Compound	Space group	Functional	Density of states N(E) averaged over approximately EF ± 0.4 eV [states/eV per atom]
NiAs-type SnCu	P63/mmc	r²SCAN+rVV10	0.283